DFT results

According to HSE06 hybrid DFT, KNa2PO3S (Cm) (-1.5% biaxial strain in the (001) plane, other dimensions held) has a calculated smallest direct gap of 5.849 eV.

According to HSE06 hybrid DFT, AuNa2As (Cmcm, #63) has a calculated smallest direct gap of 0.799 eV.

At the HSE06 hybrid DFT level, Mg3BeSeTeS2 (Cm, #8) (uniaxial ε_[010] = +1.6%, ε_⊥ = 0) shows a calculated smallest direct gap of 3.432 eV.

According to HSE06 hybrid DFT, NbVO5 (P4/nmm) (at 9 GPa) has a calculated smallest direct gap of 3.185 eV.